Task: estimate the hybrid DFT (HSE06) result for AuCs4RbP2 [R-3m].
Answer: formation energy -0.3 eV/atom

Task: estimate the PET-OMat-S (machine-learned potential) result for In2ZnTi [P4/mmm].
Answer: formation energy -0.1 eV/atom

Task: estimate the DFT-LDA result for SrAl2Si2O8 [P-3].
Answer: formation energy -3.4 eV/atom

Q: What does DFT (r2SCAN) give for VRbI3 [P6_3/mmc] (remark: not the ground state)?
A: The formation energy is -1.3 eV/atom.

Task: estimate the DFT (PBEsol) result for InKCs2Br4 [P2/m].
Answer: formation energy -1.6 eV/atom

Task: estimate the SevenNet-l3i5 (machine-learned potential) result for WB4 [P6_3/mmc].
Answer: formation energy -0.1 eV/atom

Q: What does DFT (PBEsol) give for WTi3O8 [Immm] (remark: doubtful)?
A: The formation energy is -2.8 eV/atom.

Task: estimate the SCAN result for KAuS2 [P4/mbm].
Answer: formation energy -0.8 eV/atom

Task: estimate the OFR2 result for AlZr2Mg2 [I4/mmm].
Answer: formation energy -0.2 eV/atom

Q: What does hybrid DFT (HSE06) give for Pb3Si2C3 [Fmm2]?
A: The formation energy is 0.9 eV/atom.

Q: What does DFT (r2SCAN) give for GaAlP2 [Pmc21]?
A: The formation energy is -0.6 eV/atom.

Task: estimate the MS-B86bl result for Sn2ScY [Amm2].
Answer: formation energy -0.7 eV/atom

Task: estimate the AM05 result for AlOsCl6 [R-3m] (remark: not the ground state; doubtful: it includes the strain energy of another functional's geometry).
Answer: formation energy -0.8 eV/atom

Task: estimate the DFT (r2SCAN) result for HgCd3Mg2S6 [P3m1].
Answer: formation energy -1.0 eV/atom

Q: What does PET-MAD-S 1.6 (machine-learned potential) give for GaAl4P2As3 [I-4m2]?
A: The formation energy is -0.6 eV/atom.

Task: estimate the MACE-MPA-0 (machine-learned potential) result for ZrHf3N2S2 [P3m1].
Answer: formation energy -1.6 eV/atom

Task: estimate the TPSS result for Nb3Pd2 [I4/mmm] (remark: doubtful: it includes the strain energy of another functional's geometry).
Answer: formation energy -0.2 eV/atom

Task: estimate the DFT (r2SCAN) result for xenotime-type GdAsO4.
Answer: formation energy -2.6 eV/atom

Q: What does r²SCAN+SOC give for Zr4CN3 [Pmmm]?
A: The formation energy is -1.8 eV/atom.

Task: estimate the DFT (PBEsol) result for RhKO2 [P-3m1].
Answer: formation energy -1.1 eV/atom

Task: estimate the mBEEF result for TaZr2Si2 [P4/mbm].
Answer: formation energy -0.8 eV/atom

Q: What does DFT (r2SCAN) give for AlZr5 [Cmmm]?
A: The formation energy is -0.2 eV/atom.

Task: estimate the hybrid DFT (HSE06) result for LaRhPt [Imma] (remark: doubtful: it includes the strain energy of another functional's geometry).
Answer: formation energy -1.0 eV/atom

Q: What does r²SCAN+SOC give for Ta4Ge3Sn [R3m]?
A: The formation energy is 0.2 eV/atom.

Q: What does DFT (PBEsol) give for Sr2PdZn [R3m]?
A: The formation energy is -0.4 eV/atom.

Q: What does LAK give for Sc2N [P-3m1]?
A: The formation energy is -1.3 eV/atom.

Task: estimate the r²SCAN+SOC result for Cd7Se6Te [R3m] (remark: doubtful: it includes the strain energy of another functional's geometry).
Answer: formation energy -0.7 eV/atom

Task: estimate the PET-OMat-S (machine-learned potential) result for ZnNi4As3 [P-6m2].
Answer: formation energy -0.2 eV/atom

Task: estimate the SG4 result for Al2GaScInN5 [Cm] (remark: doubtful: it includes the strain energy of another functional's geometry).
Answer: formation energy -0.9 eV/atom

Task: estimate the PET-OMat-S (machine-learned potential) result for ZnCuAuZr [F-43m].
Answer: formation energy -0.4 eV/atom

Task: estimate the optB88-vdW result for CuZr2Sb3 [P-4m2].
Answer: formation energy -0.5 eV/atom

Q: What does SOGGA11 give for Ga6AgLa [P4/mmm]?
A: The formation energy is -0.4 eV/atom.